Computed values

When tetragonal Mn2MoO6 (P42/mnm) is calculated with r2SCAN+U, the net moment is 0.9 μB per atom.
When tetragonal MgZnS2 (I-42d) is calculated with HSE06, the theoretical band gap is 3.9 eV.
When Fe4B6O13 (P1) is calculated with r2SCAN+U, the density is 3.40 g/cm³ and the energy above competing phases is 90 meV/atom.
We ran r2SCAN+rVV10 on monoclinic K3Sc3Zr2O10 (C2/m) and found that its density is 3.59 g/cm³, its energy above competing phases is 40 meV/atom and its cohesive energy is 6.40 eV/atom.